Simulation summary

AlBN2 in #115 / rSCAN (remark: doubtful: the cell and its end members may not have kept one structure) / energy of mixing from BN and AlN in the F-43m structure: 349.3 meV/atom